First-principles data

formula & symmetry & system & functional & remark & specific surface energy [J m-2] & expt. \\
\hline
cubic AgInSn(110) surface & F$\bar{4}$3m, No. 216 & 9.3 Å film & GAM & doubtful: it includes the strain energy of another functional's geometry & 0.2 & - \\
orthorhombic HfO$_8$RuW$_2$(010) surface & Cmm2, No. 35 & 10.3 Å film & DFT-PBEsol & - & 1.2 & - \\
tetragonal IrW(110) surface & P4/mmm, No. 123 & 7.8 Å film & DFT-HSE06 & doubtful: it includes the strain energy of another functional's geometry & 3.9 & - \\
rhombohedral Mo$_6$V(10$\bar{1}$1) surface & R$\bar{3}$m, No. 166 & 11.2 Å film & DFT-PBEsol & - & 3.5 & - \\
CsNiBr3 & P63/mmc & (11-20) surface, 7.4 Å film & SevenNet-l3i5+D3(BJ) (machine-learned potential) & - & 0.2 & - \\
tetragonal BiHf$_2$SbTi$_2$(100) surface & I4mm, No. 107 & 7.9 Å film & DFT-HSE06 & doubtful: it includes the strain energy of another functional's geometry & 1.7 & - \\
tetragonal Ir$_2$NiSc$_3$(101) surface & P4/mmm, No. 123 & 6.0 Å film & DFT-r2SCAN & - & 2.0 & - \\
V8Ir & I4/mmm & (110) surface, 12.6 Å film & DFT-HSE06 & doubtful: it includes the strain energy of another functional's geometry & 3.1 & - \\
rhombohedral CoSi$_4$Ti(11$\bar{2}$0) surface & R$\bar{3}$m, No. 166 & 9.0 Å film & DFT (LDA) & doubtful: it includes the strain energy of another functional's geometry & 2.0 & - \\
monoclinic AlAs$_3$In$_2$(100) surface & C2, No. 5 & 6.3 Å film & r²SCAN+D3(BJ) & - & 0.9 & - \\
hexagonal BiC$_2$GaSc$_4$(11$\bar{2}$0) surface & P$\bar{6}$m2, No. 187 & 5.0 Å film & HISS & doubtful: it includes the strain energy of another functional's geometry & 1.6 & - \\
tetragonal Hf$_5$N$_4$(100) surface & I4/m, No. 87 & 7.1 Å film & PET-OMAD-S (machine-learned potential) & - & 2.1 & - \\
hexagonal Al$_3$RuTi$_2$(10$\bar{1}$0) surface & P6$_3$/mmc, No. 194 & 8.8 Å film & DFT-HSE06 & doubtful: it includes the strain energy of another functional's geometry & 1.7 & - \\
Nb4W3 & R-3m & (0001) surface, 19.4 Å film & r²SCAN+SOC & - & 3.3 & - \\
Pd4Cu3In2 & C2/m & (010) surface, 6.0 Å film & HISS & doubtful: it includes the strain energy of another functional's geometry & 1.3 & - \\
Pd4AuCu & P4/mmm & (110) surface, 11.7 Å film & WC & doubtful: it includes the strain energy of another functional's geometry & 1.9 & - \\
tetragonal CN$_2$Ti$_3$(100) surface & P4/nmm, No. 129 & 6.0 Å film & HSE12s & doubtful: it includes the strain energy of another functional's geometry & 3.5 & - \\
α-cristobalite silica(001) surface & - & 5.3 Å film & r²SCAN+rVV10 & doubtful: it includes the strain energy of another functional's geometry & 2.2 & SiO2 (amorphous): mean surface energy = 0.259 J/m² (296 K, heat of solution) \\
Co4Cu3 & R-3m & (11-20) surface, 4.9 Å film & PET-OMat-S (machine-learned potential) & - & 2.1 & - \\
ThAsS & P4/nmm & (100) surface, 4.0 Å film & DFT-r2SCAN & - & 0.9 & - \\
YGa6 & P4/nbm & (101) surface, 11.6 Å film & DFT-r2SCAN & - & 0.9 & - \\
orthorhombic F$_8$MgSrZn$_2$(010) surface & Cmmm, No. 65 & 3.5 Å film & DFT-HSE06 & - & 0.6 & - \\
Al4PAsSb2 & P3m1 & (11-20) surface, 6.2 Å film & r²SCAN+SOC & doubtful: it includes the strain energy of another functional's geometry & 0.6 & - \\
monoclinic CoScSi$_2$Ti(010) surface & C2/m, No. 12 & 7.7 Å film & r²SCAN+rVV10 & - & 2.6 & - \\
tetragonal Ag$_3$Au$_4$Pd(100) surface & I4/mmm, No. 139 & 6.1 Å film & PET-OMat-S (machine-learned potential) & - & 0.9 & - \\
tetragonal IrMg$_2$Si$_2$(100) surface & P4/mbm, No. 127 & 12.4 Å film & HSE12s+SOC & doubtful: it includes the strain energy of another functional's geometry & 1.8 & - \\
tetragonal RuTi$_3$(110) surface & P4/mmm, No. 123 & 4.3 Å film & HSE03 & doubtful: it includes the strain energy of another functional's geometry & 2.0 & - \\
tetragonal AlMoSb(100) surface & I4mm, No. 107 & 5.2 Å film & DFT-PBEsol & - & 1.9 & - \\
tetragonal ClKMoO$_5$P(100) surface & P4/nmm, No. 129 & 12.9 Å film & DFT-r2SCAN & - & 0.4 & - \\
rhombohedral chromium gallium carbide(11$\bar{2}$0) surface & R$\bar{3}$m, No. 166 & 5.7 Å film & SevenNet-0 (machine-learned potential) & - & 2.5 & - \\
VRh3Ga2 & P4/mmm & (110) surface, 8.0 Å film & SevenNet-l3i5 (machine-learned potential) & - & 1.6 & - \\
L12 Cu$_3$Pd(311) surface & - & 4.4 Å film & MACE-MPA-0 (machine-learned potential) & - & 1.5 & - \\